Within DFT-r2SCAN, the C11b MoSi2(110) / Si-terminated fluorite NiSi2(111) junction (from bottom to top, 3:4 cell coincidence, strain no more than 1.5%, close-packed rows aligned) (remark: an idealized interface; a lower structure may exist) is found to have a net Bader charge on the lower MoSi2 per unit interface area of 1.6 e/nm² and a Bader net charge per unit area, upper NiSi2 of -1.6 e/nm².